First-principles data

| formula | system | theory | remark | result |
|---|---|---|---|---|
| gallium zinc oxide (amorphous, 5 Ga per 1 Zn) | Ga atom (bonded to 5 O; 3.79 Å from the defect) at interstitial H (charge +1; as a hydroxyl; nearest metals Ga at 2.4 Å, Zn at 2.6 Å, Ga at 2.6 Å, Zn at 3.1 Å and Ga at 3.1 Å) | LAK on r2SCAN geometries | such values missed their lab check; a learned potential made the glass; includes a lasting rearrangement of the glass | ⁷¹Ga C_Q 7.0 MHz |
| gallium zinc oxide (amorphous, 2 Ga per 1 Zn) | Ga atom (bonded to 4 O at 1.81 to 1.90 Å) (the higher in coupling of 2 such), quenched sample no. 8, free of defects | r2SCAN | such values missed their lab check; a learned potential made the glass | ⁷¹Ga C_Q 13.6 MHz; η (EFG) 0.75 |
| amorphous-phase Ga2O3 | Ga atom (bonded to 4 O; 3.99 Å from the defect) at an O vacancy holding one H (charge +1; as H on metal; the missing O was bonded to 3 Ga; nearest metals Ga at 1.9 Å, Ga at 2.2 Å, Ga at 2.2 Å, Ga at 3.2 Å and Ga at 3.4 Å) | LAK on r2SCAN geometries | such values missed their lab check; a learned potential made the glass | ⁷¹Ga C_Q 13.2 MHz |
| indium gallium oxide (amorphous, 1 In per 2 Ga) | Ga atom (bonded to 4 O; 3.32 Å from the defect) at interstitial H (charge -1; as H on metal; nearest metals Ga at 1.5 Å, Ga at 2.5 Å, Ga at 3.0 Å, Ga at 3.1 Å and Ga at 3.3 Å) | r2SCAN | such values missed their lab check; a learned potential made the glass; usually not the lowest form at this charge | ⁷¹Ga C_Q 20.8 MHz; η (EFG) 0.65 |